DFT results

| formula | symmetry | case | theory | spacing of the Ta-Ta neighbours stretched most by the load at 0% strain in tension [Å] | spacing of the Ta-Ta neighbours stretched most by the load at 1% strain in tension [Å] | spacing of the Ta-Ta neighbours stretched most by the load at 2.5% strain in tension [Å] | spacing of the Ta-Ta neighbours stretched most by the load at 5% strain in tension [Å] | spacing of the Ta-Ta neighbours stretched most by the load at 7.5% strain in tension [Å] | spacing of the Ta-Ta neighbours stretched most by the load at 8.8% strain in tension [Å] |
|---|---|---|---|---|---|---|---|---|---|
| Ta | Im3̄m | under a constant hydrostatic pressure of 4 GPa, in tension along [111], other stresses relaxed, stress and strain counted from the hydrostatic state | r2SCAN | 2.842 | 2.871 | 2.913 | 2.984 | 3.055 | 3.091 |